First-principles data

Calculations on Sn substituting for Zn in rock-salt ZnO (Fm-3m) (1 in 27) with LDA (remark: doubtful: it includes the strain energy of another functional's geometry) yield a substitution energy of 2.07 eV.

Calculations on Ta$_\text{Ti}$ in Ti$_{2}$Rh$_{6}$B (Fm$\bar{3}$m, no. 225) (site fraction 1/8) with SCAN+rVV10 (remark: doubtful: it includes the strain energy of another functional's geometry) yield a substitution energy of 0.51 eV.

With MACE-MPA-0 (machine-learned potential), we obtain for Se$_\text{P}$ (9-fold site) in Mn$_{3}$Ru$_{3}$ZnP$_{4}$ (P$\bar{6}$m2, no. 187) (site fraction 1/12) a substitution energy of 2.20 eV.

Calculations on Ge$_\text{P}$ in MgP$_{2}$H$_{10}$O$_{10}$ (P$\bar{1}$, no. 2) (site fraction 1/4) with PET-OMat-S+D3(BJ) (machine-learned potential) yield a substitution energy of 2.92 eV.

Calculations on Li substituting for Pt in Ba3PtO4 (I4/mmm) (1 in 4) with LDA (remark: doubtful: it includes the strain energy of another functional's geometry) yield a substitution energy of 0.00 eV.

With r²SCAN, we obtain for Ba substituting for Ca in CaIrFeGe2 (I-4m2) (1 in 5) a substitution energy of 0.94 eV.

Calculations on Se$_\text{S}$ (site 1 of 3) in AgCu$_{2}$PS$_{4}$ (Pmn2$_{1}$, no. 31) (site fraction 1/16) with PBEsol yield a substitution energy of 0.42 eV.

Calculations on Ti$_\text{In}$ in chalcopyrite AgInS$_{2}$ (site fraction 1/10) with r²SCAN yield a substitution energy of -1.32 eV.

With PBEsol, we obtain for Nb$_\text{Sc}$ (site 1 of 2) in Sc$_{4}$InSnC$_{2}$ (P$\bar{6}$m2, no. 187) (site fraction 1/16) a substitution energy of -0.04 eV.

Calculations on Mn substituting for Ni (8-fold site) in Y2Ni3TiGe4 (P-4m2) (1 in 12) with HSE06 (remark: doubtful: it includes the strain energy of another functional's geometry) yield a substitution energy of 2.33 eV.

Calculations on Ge$_\text{N}$ (4-fold site) in N$_{2}$H$_{3}$I$_{3}$ (P2$_{1}$/m, no. 11) (site fraction 1/8) with LDA (remark: doubtful: it includes the strain energy of another functional's geometry) yield a substitution energy of -1.10 eV.

Calculations on Zn$_\text{Pt}$ (4-fold site) in Pt$_{2}$Si (P31m, no. 157) (site fraction 1/18) with SevenNet-l3i5 (machine-learned potential) yield a substitution energy of 0.83 eV.

With vdW-DF, we obtain for Ta$_\text{Zr}$ in ZrHg (P4/mmm, no. 123) (site fraction 1/16) (remark: doubtful: it includes the strain energy of another functional's geometry) a substitution energy of 1.16 eV.

Calculations on Cd$_\text{Ti}$ in 1T-TiSe$_{2}$ (site fraction 1/9) with r2SCAN+D3(BJ)-ATM yield a substitution energy of 4.05 eV.

With PBEsol, we obtain for Ga$_\text{Al}$ in Cu$_{2}$ZnAlSe$_{4}$ (I$\bar{4}$2m, no. 121) (site fraction 1/4) a substitution energy of 0.55 eV.

With r2SCAN+rVV10, we obtain for Sb$_\text{Mo}$ (next to 4 S and 2 Se) in Ta$_{2}$Mo$_{3}$S$_{5}$Se$_{5}$ (P1, no. 1) (site fraction 1/6) a substitution energy of 4.32 eV.